{"compound": "Pt6SnGeSi", "space_group": "P-6", "method": "GGA-PBE", "electronic DOS in a window of about ±0.2 eV centered on the Fermi energy [states/eV per atom]": 0.194}
{"compound": "Sb2TaNbTe8", "system": "free-standing 2D crystal", "method": "GGA-PBEsol", "electronic DOS in a window of about ±0.2 eV centered on the Fermi energy [states/eV per atom]": 0.588}
{"compound": "Ni3Fe", "space_group": "R-3m", "system": "at 3 GPa", "experiment": "Ni3Fe (Cu3Au type (L1_2), Pm-3m) at ambient pressure: ordered moment 2.97 μB (for Fe, 298 K, neutron diffraction and magnetization)", "method": "r²SCAN", "electronic DOS in a window of about ±0.2 eV centered on the Fermi energy [states/eV per atom]": 0.905, "mean magnitude of the group velocity on the Fermi surface [10⁵ m/s]": 3.518, "spin polarization P close to the Fermi level [%]": -69.78, "maximum site-projected spin moment [μ_B]": 2.767}
{"compound": "RuRhNiAl", "space_group": "F-43m", "method": "GGA-PBE", "electronic DOS in a window of about ±0.2 eV centered on the Fermi energy [states/eV per atom]": 0.998, "mean magnitude of the group velocity on the Fermi surface [10⁵ m/s]": 2.449, "spin polarization P close to the Fermi level [%]": 16.79, "maximum site-projected spin moment [μ_B]": 0.766}
{"compound": "LiOsO3 (lithium osmate)", "space_group": "R-3c", "system": "+3% (10-10) biaxial strain", "method": "r²SCAN", "electronic DOS in a window of about ±0.2 eV centered on the Fermi energy [states/eV per atom]": 0.582}
{"compound": "NbRuIrCo", "space_group": "Pmmm", "method": "RPBE", "electronic DOS in a window of about ±0.2 eV centered on the Fermi energy [states/eV per atom]": 0.887, "mean magnitude of the group velocity on the Fermi surface [10⁵ m/s]": 3.855}
{"compound": "PbCaFe2O6", "space_group": "P4/mmm", "method": "GGA-PBEsol", "electronic DOS in a window of about ±0.2 eV centered on the Fermi energy [states/eV per atom]": 0.228, "spin polarization P close to the Fermi level [%]": -24.36, "maximum site-projected spin moment [μ_B]": 2.886}
{"compound": "cubic perovskite strontium molybdate(IV)", "method": "GGA-PBE", "electronic DOS in a window of about ±0.2 eV centered on the Fermi energy [states/eV per atom]": 0.373}